DFT results

- indium bismuth sulfide (InBiS) (C2/m): MS1 hole conductivity effective mass (directional harmonic mean) 0.187 m₀
- rubidium potassium sodium arsenide (Rb$_4$KNaAs$_2$) (P-6m2): PBEsol average DOS within approximately ±0.2 eV of the Fermi level 0.411 states/eV per atom